Simulation summary

At the MACE-MPA-0 (machine-learned potential) level, Ti3Ga [P63/mmc] (on the lattice of Ti3Sn) shows a lowest Γ-point phonon frequency excluding acoustic modes (imaginary reported as negative) of 98.05 1/cm.

At the r2SCAN level, orthorhombic P1 Rb1 Se3 [Immm] shows a lowest Γ-point phonon frequency excluding acoustic modes (imaginary reported as negative) of 23.61 1/cm.

According to PBEsol, tetragonal F8 Li5 Y1 [I-4m2] has a lowest Γ-point phonon frequency excluding acoustic modes (imaginary reported as negative) of 62.55 1/cm, a relative permittivity εr (electronic contribution, averaged over directions) of 2.229, a mean long-wavelength refractive index of 1.493 and an optical anisotropy Δn (ne − no) of 0.001.

At the PBEsol level, Cu2CdGeTe2Se2 [C2] shows a lowest Γ-point phonon frequency excluding acoustic modes (imaginary reported as negative) of 43.27 1/cm.

At the PBEsol level, rhombohedral Ag1 C1 N1 S1 [R3m] (+1.5% uniaxial strain along [1-100], other dimensions held) shows a lowest Γ-point phonon frequency excluding acoustic modes (imaginary reported as negative) of 67.39 1/cm, a relative permittivity εr (electronic contribution, averaged over directions) of 3.758 and a mean long-wavelength refractive index of 1.938.

At the PBEsol level, trigonal Cs1 H1 Na1 P1 [P3m1] (at 1 GPa) shows a lowest Γ-point phonon frequency excluding acoustic modes (imaginary reported as negative) of 98.98 1/cm, a relative permittivity εr (electronic contribution, averaged over directions) of 4.995 and a mean long-wavelength refractive index of 2.235.

According to HSE06, orthorhombic Ag1 Cu2 Ru1 [Pmm2] has a lowest Γ-point phonon frequency excluding acoustic modes (imaginary reported as negative) of 57.73 1/cm.

At the PBEsol level, trigonal Hg2 S3 Te1 Zn2 [P3m1] shows a lowest Γ-point phonon frequency excluding acoustic modes (imaginary reported as negative) of 14.45 1/cm.

At the PET-OMAD-S (machine-learned potential) level, trigonal Cs1 H6 Ir1 Pb1 [P3m1] shows a lowest Γ-point phonon frequency excluding acoustic modes (imaginary reported as negative) of 45.08 1/cm.

At the PBEsol level, TaRh [P21/m] shows a lowest Γ-point phonon frequency excluding acoustic modes (imaginary reported as negative) of 78.08 1/cm, an e-ph coupling constant of 0.523 and an electron mean free path λ (300 K) of 5.627 nm.

At the PBEsol level, Li3TaSe2Te2 [Cmm2] (-0.75% uniaxial strain along [010]) shows a lowest Γ-point phonon frequency excluding acoustic modes (imaginary reported as negative) of 34.57 1/cm, a relative permittivity εr (electronic contribution, averaged over directions) of 4.015 and a mean long-wavelength refractive index of 2.004.

At the LDA level, rhombohedral magnesium indium selenide [R-3m] shows a lowest Γ-point phonon frequency excluding acoustic modes (imaginary reported as negative) of 26.89 1/cm.